monoclinic Ge<sub>3</sub>Si in No. 11
functional: PBEsol
heat of formation: 0.02 eV per atom

orthorhombic Tl<sub>2</sub>PdClBr<sub>3</sub> in No. 38
functional: r2SCAN+SOC
remark: doubtful: it includes the strain energy of another functional's geometry
heat of formation: -0.85 eV per atom